First-principles data

* the reaction Ni(tmeda)Cl2* → NiCl2* + tmeda* on Al/Ni-terminated NiAl(110) precovered with 11.0 H per nm², 1.64 nm² cell, tmeda: tetramethylethylenediamine: r2SCAN+rVV10//rev-vdW-DF2 (remark: the same calculation in rev-vdW-DF2 missed its lab check on clean surfaces' barriers; only an estimate, as no saddle converged; may be bound too weakly, as this method favours another spin) activation barrier from the adsorbed reactant 0.68 eV
* sinoite (Si2N2O), complex of a P-on-Si substitution and a C-on-N substitution, charge -1, spin 1/2, about C1 symmetry, nucleus: Si with 1 O at 1.63 Å and 3 N at 1.71 to 1.74 Å, 3.0 Å from the atom with the most spin: HSE06 (remark: this charge is never the stable one; the isotropic part lacks core polarization) principal ²⁹Si hyperfine value (smallest in size) -24.2 MHz, principal ²⁹Si hyperfine value (middle in size) -24.6 MHz, principal ²⁹Si hyperfine value (largest in size) -30.1 MHz